crystal; symmetry; method; width of the photon-energy interval showing hyperbolic behaviour [eV]; C* value in CIELAB colour space; L*; CIELAB red–green component; b*; smallest principal value of ħω_p [eV]
Lu3Th intermetallic; P63/mmc; r²SCAN; 0.00; 1; 81; -1; -1; 2.52
SrMg4Pd intermetallic; Pmma; r²SCAN; 0.00; 3; 87; -2; -2; 3.93
TmTaSi (thulium tantalum silicide); P4/nmm; r²SCAN; 0.00; 3; 74.7; 2; -1; 2.44
MgZn2Sb2; P-3m1; r²SCAN; 0.00; 7; 76; 1; -6; 1.95
GaSnBi intermetallic; I4mm; r2SCAN+rVV10; 0.00; 0.0; 93.2; 0.00; 0.0; 7.27
LiRhAl3; Cmcm; r2SCAN+rVV10; 0.00; 3; 75; -1; 3; 4.08
CrTi3Te6 (chromium titanium telluride); R-3; r²SCAN; 0.00; 3; 69; 2; 2; 0.96
NaIn2Ga intermetallic; Pnma; r2SCAN+rVV10; 0.00; 2; 87; 0.00; -2; 3.01
NiAs-type nickel bismuthide; -; r²SCAN; 0.00; 5; 78.4; 5; -1; 5.87
ThCo2Ga3; P6/mmm; r²SCAN; 0.00; 5; 77.1; 2; 4; 1.71
CaCu4In; F-43m; r²SCAN; 0.00; 2; 84; 0.00; 2; 5.07
Zr3Be2B4 (zirconium beryllium boride); C2/m; r²SCAN; 0.00; 1; 68.4; -1; -1; 4.66
TbMgPd intermetallic; P-62m; r²SCAN; 0.00; 13; 82; -4; 13; 2.92
NbVInC (niobium vanadium indium carbide); P-3m1; r²SCAN; 0.00; 3; 75; 0.00; -3; 1.20
FeSiB; Cmcm; r²SCAN; 0.40; 2; 72.4; 2; 0.0; 3.01
Pr2Ga intermetallic; Pnma; r²SCAN; 0.00; 0.0; 80; 0.00; 0.0; 1.98